formula; system; theory; remark; (0/-1) charge transition level above the VBM of amorphous In2O3 [eV]
near-interfacial O_i defect in an a-HfO2/a-In2O3 stack; layer: amorphous HfO2, distance from interface 2: 3.0 Å, bonded atoms: 3 Hf + 1 O (charge 0), 3 Hf (charge -2); r2SCAN; "one site in one model; one charge is only metastable; the same calculation in HSE06 missed its lab check"; 1.24